Zn5S4Se [I-4]; DFT-PBE; calculated max. energy gap near E_F 1.817 eV; calculated gap between the highest occupied and lowest unoccupied levels 1.817 eV
AlN [F-43m]; SCAN; calculated max. energy gap near E_F 3.945 eV; calculated gap between the highest occupied and lowest unoccupied levels 3.945 eV; vs experiment: band gap 5.4 eV (zincblende, 298 K)